{"compound": "VPd", "space_group": "P4/nmm", "method": "HISS", "computed bandgap [eV]": 0.00}
{"compound": "L12 FePd3", "method": "DFT (PBEsol)", "remark": "doubtful", "Fermi-surface average of vF [10⁵ m/s]": 2.740}
{"compound": "RuB2", "space_group": "Pmmn", "system": "Ga substituting for Ru, 1 in 8", "method": "DFT (PBEsol)", "N(E) within ~0.4 eV of EF [states/eV per atom]": 0.276}
{"compound": "Pt3TeS4Se", "space_group": "R3", "system": "sheet, 2 layers", "method": "r2SCAN+D3(BJ)", "remark": "doubtful", "E_vac − E_VBM [eV]": 4.79}
{"compound": "Pd3Al", "space_group": "Pm-3m", "method": "DFT (r2SCAN)", "unit cell dimension a [Å]": 3.875, "ρ [g/cm^3]": 9.881, "average nearest-neighbor distance ⟨dNN⟩ [Å]": 2.740, "average distance from Pd to its 12 nearest neighbors [Å]": 2.740}
{"compound": "rock-salt tantalum carbide", "system": "In incorporated on the Ta sublattice, site fraction 1/27", "method": "DFT (LDA)", "N(E) within ~0.4 eV of EF [states/eV per atom]": 0.288}
{"compound": "Ge2Si2C (010)", "space_group": "#8", "system": "thickness t = 7.2 Å", "method": "DFT (r2SCAN)", "average nearest-neighbor distance ⟨dNN⟩ [Å]": 2.022, "z_max − z_min of the slab's atomic positions [Å]": 6.321, "shortest interatomic distance d_min [Å]": 1.781}
{"compound": "LiBa3Ta2O9", "space_group": "#164", "system": "Ru incorporated on the Ta sublattice, site fraction 1/6", "method": "hybrid DFT (HSE06)", "N(E) within ~0.4 eV of EF [states/eV per atom]": 0.057}